Computed values

HCl adsorbed on amorphous HfO2 (F: 6.7 nm⁻²) (coverage 0.84 per nm², intact) was studied in rev-vdW-DF2//r2SCAN+rVV10 (remark: not checked against measurements; one small patch, and a learned potential made the glass; the surface is metastable, as it has a lower form; at best metastable, as a reacted form is lower in r2SCAN+rVV10), where its adsorption energy, defined as E(adsorbate/surface) − E(surface) − E(free adsorbate) equals -0.50 eV.
cyclo-CH(CH2CH3)CH2CH2CH2CH2 adsorbed on Co(0001) was studied in r2SCAN+rVV10//rev-vdW-DF2 (remark: the same calculation in rev-vdW-DF2 missed its lab check), where its energy of adsorption (negative = exothermic) equals -0.84 eV and its formation energy relative to CH4(g) and H2(g) equals 4.43 eV.
adsorbed methanol (MeOH) on the bare (110) facet of RuO2 (coverage 0.85 per nm², intact) was studied in r2SCAN+rVV10 (remark: this method missed its lab check; the slab's magnetism is unchecked; the slab's magnetism is probably much exaggerated), where its adsorption energy, defined as E(adsorbate/surface) − E(surface) − E(free adsorbate) equals -1.70 eV.
Within HSE06-D3//r2SCAN+rVV10, MoO2Cl2 adsorbed on fluorinated bixbyite Y2O3(111), with 3.1 bridging F per nm² (coverage 0.52 per nm², intact) (remark: not checked against measurements; at best metastable, as a reacted form is lower in r2SCAN+rVV10) is found to have an adsorption energy, defined as E(adsorbate/surface) − E(surface) − E(free adsorbate) of -2.65 eV.